Simulation summary

Al5Cu4Co in C2/m / DFT-PBEsol (remark: without LO-TO splitting) / highest phonon wavenumber at q = 0 (without LO–TO splitting) 384 cm⁻¹
TaS2 in R-3m, Al substituting for Ta (Al_Ta), on 1 of 8 sublattice sites / r2SCAN+D3(BJ) / substitution energy E_sub 0.56 eV